Calculated properties

r2SCAN gives Y3Cu [P4/mmm] an E_form of -0.1 eV/atom.

r2SCAN gives SrCuBi [P6_3/mmc] an E_form of -0.6 eV/atom.

MACE-MPA-0 (machine-learned potential) predicts that Ti4CuPt3Al8 [I4/mmm] has an E_form of -0.6 eV/atom.

PBEsol predicts that CaAg2Sn [Pmmn] has an E_form of -0.4 eV/atom.